First-principles data

crystal & space group & theory & remark & result \\
\hline
Pm2Cl3 & C2/m & HSE06 & 4f levels left out & calculated least direct gap 1.17 eV \\
hexagonal Ga3IrSc8 & #186 & r2SCAN & - & interband ε2 (0.5 eV) 52; interband ε2 (0.75 eV) 38; interband ε2 (1 eV) 29; interband ε2 (1.25 eV) 33; interband ε2 (1.5 eV) 31; interband ε2 (2 eV) 20 \\
orthorhombic BaHgK2Sb2 & #26 & r²SCAN+rVV10 & - & nearest neighbours (Hg–Sb) 2.96 Å; nearest neighbours (K–Sb) 3.35 Å; nearest neighbours (Ba–Sb) 3.49 Å \\
orthorhombic Pt4Si4Ti3 & #71 & r2SCAN & - & log moment slope with log volume 4.02; hydrostatic bulk modulus 193 GPa \\